formula	symmetry	method	result
C22H16N2O	P1	r2SCAN+rVV10	elastic constant C44 7.2 GPa; elastic constant C55 7.2 GPa; elastic constant C66 6.5 GPa; elastic constant C14 -2.1 GPa; elastic constant C15 -0.3 GPa; elastic constant C16 -0.9 GPa
Ca2Te3O8	C2/c	r2SCAN + spin-orbit coupling	valence-band spin splitting Δv 0.00 meV; linear spin-splitting coefficient for holes 0.00 eV Å; conduction-band spin splitting Δc 0.00 meV; spin-splitting coefficient αCB 0.00 eV Å
CaZn3Si	Imma	r2SCAN	bare intraband plasma frequency ħω_p 4.80 eV; smallest eigenvalue of the unscreened plasma frequency tensor 4.24 eV; lowest volume plasmon energy Ep 13.27 eV; solar absorptance at zero transmittance 42 %; visible transmittance T_vis at a film thickness of 10 nm 23 %; bandwidth of hyperbolic dispersion 0.00 eV
PbLa2Br2	R-3m	r2SCAN shifted to the HSE06 gap + spin-orbit coupling	zero-frequency electronic refractive index 3.55; optical permittivity ε_opt 12.6; refractive index at 589 nm 2.57; long-wavelength birefringence 0.905; Δn at 589 nm 0.906; threshold energy for direct absorption of 1 per micrometer 0.72 eV
La4P2Se	R-3m	r2SCAN+rVV10	5d orbital population per La atom (occupied states) 2.1; mean energy of the filled lanthanum 5d states measured from the Fermi level -2.32 eV; 4f orbital population per La atom (occupied states) 0.1; mean energy of the filled lanthanum 4f states measured from the Fermi level -2.13 eV; 3p orbital population per P atom (occupied states) 3.7; mean energy of the filled phosphorus 3p states measured from the Fermi level -2.63 eV
CaFe3(CO3)4	R3	r2SCAN+U shifted to the HSE06 gap	threshold energy for direct absorption of 1 per micrometer 3.85 eV; theoretical absorption onset relative to the band gap 0.05 eV; threshold energy for direct absorption of 10 per micrometer 6.17 eV; absorption coefficient at 589 nm from direct transitions 0.00 per μm; photovoltaic efficiency limit of a 0.5 μm film from direct optical transitions 0.2 %
C7H3BrFNO3	P21	r2SCAN	r²SCAN energy gap without spin-orbit interaction 2.38 eV
Na2CdCl4	Pbam	r2SCAN	effective mass of electrons 0.45 m_e
Y2FeSn4	Amm2	r2SCAN	5p orbital population per Sn atom (occupied states) 2.8; mean energy of the filled tin 5p states measured from the Fermi level -2.94 eV
double perovskite Sr2LuIrO6	-	r2SCAN	electronic density of states at the Fermi level N(EF) 0.32 per eV per atom
CaPd4Zn8	I4/mmm	r2SCAN	Re(ε) at 633 nm -11; imaginary dielectric function ε2(633 nm) 8.2
V3CrIr4	Cmmm	r2SCAN	theoretical energy band gap 0.00 eV
La2MgRu	Cmcm	r2SCAN+rVV10	NN Mg–Ru separation 2.72 Å; NN La–Ru separation 2.77 Å
KCeP4O12	P21	r2SCAN+U	elastic constant C11 81.6 GPa; elastic constant C12 15.4 GPa; elastic constant C13 35.3 GPa; elastic constant C22 85.4 GPa; elastic constant C23 27.9 GPa; elastic constant C33 92.3 GPa
Cs2TiCl2F4	C2/m	r2SCAN+rVV10	2p orbital population per F atom (occupied states) 5.6; barycentre of the filled part of the F 2p band referenced to the valence band edge Ev -2.67 eV
CaNbVO6	P-31c	r2SCAN	energy separation between the two highest valence bands 0.00 eV
Sr2Pd4In3Ga	P-4m2	r2SCAN	Re(ε) at 633 nm -13; imaginary dielectric function ε2(633 nm) 9.1
Sc2AuS	Cmcm	r2SCAN	bare intraband plasma frequency ħω_p 3.62 eV; smallest eigenvalue of the unscreened plasma frequency tensor 1.85 eV; lowest volume plasmon energy Ep 11.77 eV; plasmonic quality factor −ε1/ε2 at 633 nm 0.24; solar absorptance at zero transmittance 46 %; visible transmittance T_vis at a film thickness of 10 nm 45 %
NiV5(PO4)6	P1	r2SCAN+U	G-modulus 42.2 GPa; E-modulus 115 GPa; Poisson ratio 0.36; mass density 3.44 g/cm^3; B 138 GPa; elastic anisotropy (universal index) 1.8
La2PdPt4Si3	P-4m2	r2SCAN	5d orbital population per Pt atom (occupied states) 8.9; mean energy of the filled platinum 5d states measured from the Fermi level -3.95 eV; 3p orbital population per Si atom (occupied states) 2.8; mean energy of the filled silicon 3p states measured from the Fermi level -3.92 eV
Pd5In2Sn	I4/mmm	r2SCAN	average atomic basin volume of palladium from Bader analysis 17.2 Å3; average atomic basin volume of indium from Bader analysis 15.6 Å3; average atomic basin volume of tin from Bader analysis 17.1 Å3
Zr5SiSb2	I4/mcm	r2SCAN	ωp 2.86 eV; Fermi velocity vF (rms) 3.37 ×10⁵ m/s; ρ·λ 22.3 ×10⁻¹⁶ Ω m²; min. plasma freq. 2.26 eV; Drude plasma energy (maximum over directions) 3.78 eV; best-axis ρλ 14.2 ×10⁻¹⁶ Ω m²
Ag7Au3Zn	P3m1	r2SCAN	CIE L* 93; CIELAB a* (+ red, − green) -2; colour coordinate b* 11; colour coordinate C* (CIELAB) 11
LaRu2AlC	Cmcm	r2SCAN	elastic constant C44 41.5 GPa; elastic constant C55 79.1 GPa; elastic constant C66 57.3 GPa